reaction Mo((CH3)3CN)2Cl2* + O* → Mo(CH3C(CH2)(CH3)N)((CH3)3CN)Cl2* + OH* on Mo(110) precovered with 9.1 O per nm², 1.75 nm² cell / harmonic transition-state theory on optB88-vdW//rev-vdW-DF2 (remark: the same calculation in rev-vdW-DF2 missed its lab check on clean surfaces' barriers; an adsorbed state may be short-lived; it may split as it lands; may be too fast, as any rise to the separated fragments isn't counted) / log10 of the forward rate constant in s⁻¹ (200 °C, per site at unit coverages): -6.4 / log10 of the forward rate constant in s⁻¹ (300 °C, per site at unit coverages): -3.2 / log10 of the forward rate constant in s⁻¹ (400 °C, per site at unit coverages): -1.0
TaC (#225), interstitial Pd (Pd_i) diffusion / DFT-r2SCAN (remark: not checked against measurements) / migration barrier (in all three dimensions): 2.15 eV / solution energy at the highest saddle (against bulk Pd): 10.76 eV / energy of the true interstitial above the lowest form, where it takes a host atom's site: 0.18 eV / migration barrier as a true interstitial, never resting on a host atom's site: 1.97 eV
amorphous In-Ga oxide (In:Ga = 1:1), O atom (bonded to 3 Ga; 3.46 Å from the defect) at an O vacancy holding one H (charge -1; as H on metal; the missing O was bonded to 1 In and 2 Ga; nearest metals Ga at 2.0 Å, Ga at 2.2 Å, In at 2.3 Å, In at 2.8 Å and In at 3.5 Å) / LAK on r2SCAN geometries (remark: such values missed their lab check; a learned potential made the glass; metals trap two of the electrons, and in HSE06 such forms are almost never as stable as charge +1; includes a lasting rearrangement of the glass) / quadrupole coupling C_Q of ¹⁷O: 4.02 MHz
Si-I, Si vacancy neighboring a substitutional Al dopant (V_Si–Al_Si), in its lowest form at each charge / DD-r2SCAN (remark: the spin is unsure) / relaxation volume (charge -1, Fermi level at the valence band top): -19.9 Å³ / relaxation volume (charge -1, Fermi level at the conduction band bottom): -17.2 Å³ / slope of the formation energy with tensile biaxial strain in the (001) plane (charge -1, Fermi level at the valence band top): 155 meV/% / slope of the formation energy with tensile strain under uniaxial stress along [110] (charge -1, Fermi level at the valence band top, minimum over orientations): 11 meV/% / slope of the formation energy with tensile strain under uniaxial stress along [110] (charge -1, Fermi level at the valence band top, maximum over orientations): 134 meV/%
La on Si's site near the interface of amorphous La2O3 on amorphous SiO2, 3.0 Å into the amorphous SiO2 from interface 1, at a site bonded to 4 O, Fermi level at the VBM of amorphous La2O3, against double hcp La and Si / HISS (remark: one site in one model; includes a wider rearrangement of the stack; not converged with the cell's size; a hybrid's energy for a metal is a doubtful reference; not checked against measurements) / formation energy (charge -1): 1.72 eV
(100) face of Si0.5Ge0.5 with a dimer reconstruction of 2×1 periodicity and one chemisorbed chlorine per dimer atom, one impact of a neutral 50 eV Kr atom, incident along the normal, on a line that passes 0.53 Å from Cl 2.0 Å above the top and 1.22 Å from Ge at the top, slab at 0 K, depths below the host's highest atom, negative above it / r2SCAN molecular dynamics (remark: one trajectory, not a mean) / kinetic energy of the projectile (at 35.6 fs): 12.04 eV / kinetic energy of the projectile (at 48.1 fs): 11.59 eV / kinetic energy of the projectile (at 110 fs): 4.30 eV / kinetic energy of the projectile (at 201.1 fs): 2.40 eV / kinetic energy of the projectile (at 297.1 fs): 1.78 eV / kinetic energy of the projectile (at 417.1 fs): 2.09 eV
TiSi (#62), Ca diffusion by exchange with a vacancy, on Si's site, paired with a vacancy of Si, axes b < c < a / DFT-r2SCAN (remark: not checked against measurements; activation energies built on it missed their lab check) / migration barrier (along [010]): 2.90 eV / upper bound on the migration barrier (within the (100) plane): 3.98 eV / upper bound on the migration barrier (in all three dimensions): 4.68 eV / top of the highest hop in which the guest moves (above the lowest guest-vacancy pair): 2.90 eV
wurtzite AlN (P63mc), Pt on Al's site, charge +2, spin 1/2, about Cs symmetry, nucleus: Al with 4 N at 1.86 to 1.95 Å, 3.23 Å from the atom with the most spin, mean of 2 alike / DFT-HSE06 (remark: the isotropic part lacks core polarization) / principal ²⁷Al hyperfine value (smallest in size): 11.3 MHz / principal ²⁷Al hyperfine value (middle in size): 11.6 MHz / principal ²⁷Al hyperfine value (largest in size): 16.1 MHz
β-Si3N4(0001) terminated with 6.0 NH2 and 6.0 NH groups per nm², reaction Al-N-H* + TaCl5 → Al-N-TaCl4* + HCl (next cycle's ligand exchange; following N-H* + AlMe3 → N-AlMe2* + CH4 and then N-AlMe2* + NH3 → N-AlMe(NH2)* + CH4 and then N-AlMe(NH2)* + NH3 → N-Al(NH2)2* + CH4; the grafted Al is bonded to one N and two NH2 of the surface), 1.50 nm² cell / HSE06-D3(BJ)//r2SCAN+rVV10 (remark: r2SCAN+rVV10 missed its lab check on barriers; a higher saddle may lie on the way; other bonds change too) / activation barrier (from the adsorbed state): 0.97 eV / overall barrier (largest rise from any state to a later one, desorption included): 1.19 eV
pristine Al(111) slab, band of the rock of CH3 bonded to N (the 2nd highest in wavenumber of 4 such; one mode per cell) at the reacting site after the step SiMe3(NMe2) → SiMe3* + NMe2*, 1.1 nm² cell / DFT-PBEsol (remark: such values missed their lab check in r2SCAN+rVV10; the product may have lower forms) / harmonic wavenumber: 1086 cm-1
α-cristobalite SiO2(101) surface with 4.9 single silanol groups per nm², band of the Si-O stretch of OH bonded to Si (mixed with the motion of the slab's own bonds; bend of OH bonded to Si; the higher in wavenumber of 2 such; one mode per cell) at the reacting site after the step O-HfI3* + H → O-HfI2* + HI (earlier: HfI4 binds at O-H and loses I as HI), 1.6 nm² cell / r2SCAN+rVV10 (remark: the product may have lower forms) / mean length of the stretching bonds: 1.619 Å / Cartesian force constant between the bond's two atoms (along the bond): 27.7 eV/Å² / share of the named motion in the band: 62 %
parallel bilayer of Bi2Te3 in AbCaB CaBcA stacking, sites lettered from the bottom, anions in capitals / optB86b-vdW (remark: not checked against measurements) / interlayer shear mode of rigid layers: 14.8 cm-1 / interlayer breathing mode of rigid layers: 18.4 cm-1
amorphous InGaZnO4 quenched at 3 K/ps, Ga atom (neighbours O at 1.80, 1.84 and 1.91 Å; H at 1.59 Å; nearest metal Ga at 3.02 Å; 1.59 Å from the defect) at an O vacancy with one H 3.4 Å away (charge -1; as H on metal; the missing O was bonded to 2 Ga and 2 Zn; the metals nearest to the vacant site are Zn at 1.3 Å, Zn at 1.6 Å, Ga at 2.3 Å, In at 2.8 Å and Ga at 3.2 Å) / LAK ΔSCF on r2SCAN geometries (remark: not checked against measurements; a learned potential made the glass; it may ionize in a larger cell; metals trap two of the electrons, and in HSE06 such forms are almost never as stable as charge +1; without the cell's charged background, about 0.2 eV higher per unit of positive charge) / core-level Ga 2p binding-energy shift (relative to its element's mean in the defect-free film): -0.34 eV
rutile SnO2, Zn at the Sn position neighboring N at the O position (Zn_Sn–N_O), charge -2, spin 1/2, about C2v symmetry, nucleus: Zn with 1 N at 2.06 Å and 5 O at 2.06 to 2.14 Å, part of the defect, 2.06 Å from the atom with the most spin / PBEsol on HSE06 geometries (remark: the isotropic part lacks core polarization) / isotropic ⁶⁷Zn hyperfine coupling a: -18.4 MHz / axial ⁶⁷Zn hyperfine coupling b (A∥ = a + 2b): -1.12 MHz
amorphous gallium-zinc oxide (5:1 Ga:Zn), O atom (bonded to 3 Ga; 3.12 Å from the defect) at an O vacancy with one H 3.9 Å away (charge +1; as H on metal; the missing O was bonded to 3 Ga; the metals nearest to the vacant site are Ga at 1.8 Å, Ga at 2.1 Å, Ga at 2.4 Å, Ga at 2.9 Å and Ga at 3.2 Å) / LAK on r2SCAN geometries (remark: such values missed their lab check; a learned potential made the glass) / quadrupole coupling C_Q of ¹⁷O: 5.52 MHz
substitutional C on the Si site with added F near the SiO2/4H-SiC{0001} interface, 3.2 Å into the 4H-SiC from interface 1, the Si face, (0001), of 4H-SiC against SiO2 / DFT-HSE06 (remark: one site in one model; shallow levels aren't counted; includes a wider rearrangement of the stack; its depth differs with its charge) / stable charge with the Fermi level at the VBM of 4H-SiC: 3 e / stable charge with the Fermi level at the CBM of 4H-SiC: -1 e
La grain-boundary diffusion in fcc Rh along the Σ5 (210)[001] symmetric tilt boundary / RPBE (remark: the same calculation in r2SCAN missed its lab check) / activation energy including any defect formation (along [001]): 3.06 eV / activation energy including any defect formation (along [1-20]): 3.71 eV
aqueous [VCl2(OH)2(H2O)2]⁻, octahedral, triplet / B3LYP-D4/C-PCM with no outer waters / O-H bond length of the most positive H: 0.971 Å / zero-point energy: 202.5 kJ/mol / coordination number of V: 6
a single Si adatom on bare WC(0001), ending in W / transition-state theory on r2SCAN+rVV10 (remark: this method missed its lab check on barriers) / rate per path of hopping in the easiest direction (25 °C): 1.6e+06 s⁻¹ / rate per path of hopping in the easiest direction (100 °C): 3.1e+07 s⁻¹ / rate per path of hopping in the easiest direction (250 °C): 9.1e+08 s⁻¹ / rate per path of hopping in the easiest direction (400 °C): 6e+09 s⁻¹
a-Ga2O3 with interstitial F, mean over sites / DD-PBE0 + transition-state theory with r2SCAN prefactors (remark: a learned potential made the glass; not checked against measurements; a lower hop is often missed; one hop doesn't show how mobile it is) / log10 of the lowest-barrier hop's rate per second (charge -1, F moves to another place, at 100 °C): -0.4 / log10 of the lowest-barrier hop's rate per second (charge -1, F moves to another place, at 250 °C): 3.4 / log10 of the lowest-barrier hop's rate per second (charge -1, F moves to another place, at 400 °C): 5.5
SiO2/Si(001) stack (structure 3), Si atom (bonded to 1 H at 1.59 Å and 3 Si at 2.33 to 2.34 Å; bonded to the added H; 8.6 Å into the Si from the other interface) at interstitial H (charge +1; 8.3 Å into the Si from the interface) in a stack / HSE06 ΔSCF (remark: atoms' shifts narrowly missed their lab check; one small model of the interface; the frozen core made Si's shifts 12% too large in test molecules) / core-level Si 2p binding-energy shift (relative to the same atom without the defect): 1.12 eV
ZrBr3–H bond-breaking step ZrHBr3* → ZrBr3* + H* on Al-terminated D023-ZrAl3(110) / rev-vdW-DF2 (remark: this method puts whole depositions too far uphill) / reaction energy (each species adsorbed separately): 0.52 eV
gas-phase dissociative ionization e⁻ + SbMe2(tBu) → SbMe2 + tBu⁺ + 2 e⁻ / ωB97M-V//ωB97X-D3(BJ) (remark: not checked against measurements) / thermochemical threshold energy at 0 K: 8.77 eV
second transition state for In–Sb bond cleavage in In(OH)2(H2O)-SbH2 (InSb cluster model) by HBr in aqueous solution, 3 further explicit waters, etchant at 1 mol/L, its parts already together, a path on which the metal first binds the new group; at this point: H transfer / ωB97M-V/SMD//B3LYP-D4 / In-Sb Wiberg bond order (bond to the leaving group): 0.79 / intrinsic atomic orbital charge on the central In: 1.16 e / intrinsic atomic orbital charge on the leaving Sb: 0.41 e